DFT results

Q: What does DFT (r2SCAN) give for LuB2 on 3C-SiC(001)?
A: The interface energy is 2.35 J/m².

Task: estimate the DFT (r2SCAN) result for PtSi/InAs (001).
Answer: interface energy 0.67 J/m²

Q: What does DFT (r2SCAN) give for Y3Au2/ZnS (001)?
A: The interface energy is -2.33 J/m².

Q: What does DFT (r2SCAN) give for Pt2Ga3/ZnO (0001)?
A: The interface energy is 1.07 J/m².

Q: What does DFT (r2SCAN) give for IrSi/Si (001), with interfacial Mg?
A: The interface energy is 1.06 J/m².

Q: What does DFT (r2SCAN) give for GdB6/H-terminated diamond (110)?
A: The interface energy is 0.73 J/m².

Task: estimate the DFT (r2SCAN) result for Ir2Si/diamond (111).
Answer: interface energy 3.26 J/m²

Q: What does DFT (r2SCAN) give for HfPt3 on Si(111)?
A: The interface energy is 0.98 J/m².

Task: estimate the DFT (r2SCAN) result for HfSn on InAlAs2(001).
Answer: interface energy 0.45 J/m²

Q: What does DFT (r2SCAN) give for PdBi2 on diamond(001)?
A: The interface energy is 4.39 J/m².

Task: estimate the DFT (r2SCAN) result for TiPt8/c-BN (110).
Answer: interface energy 3.30 J/m²

Q: What does DFT (r2SCAN) give for Au3Zn/6H-SiC (0001)?
A: The interface energy is 1.62 J/m².

Task: estimate the DFT (r2SCAN) result for CoSn2/N-terminated diamond (111).
Answer: interface energy 3.49 J/m²

Task: estimate the DFT (r2SCAN) result for NbNi3/H-terminated diamond (110).
Answer: interface energy 1.66 J/m²

Q: What does DFT (r2SCAN) give for Bi/Si (001)?
A: The interface energy is 0.65 J/m².

Task: estimate the DFT (r2SCAN) result for TaNi2Ga on O-terminated diamond(110).
Answer: interface energy -1.82 J/m²